chlorinated monoclinic HfO2(-111), with 2.3 terminal Cl and 6.9 bridging Cl per nm², surface Hf atom (bonded to 5 O and Cl, and to F of the adsorbate; 2.8 Å below the adsorbate-free surface's top heavy atom) beside reacted HF (split into F (on Hf) and H (on Cl)), coverage 0.76 per nm² by r2SCAN+rVV10 (remark: other products may be lower) -> shortest Hf–O bond length 2.05 Å, longest Hf–O bond length 2.13 Å, hafnium–chlorine bond length 2.49 Å, distance from surface Hf to the bonded F atom of the adsorbate 2.10 Å